KLiBi2S4 (R-3m) by r2SCAN+rVV10 => E_form -0.90 eV atom⁻¹
Y7Pt3 (P6_3mc) by r²SCAN => E_form -0.89 eV atom⁻¹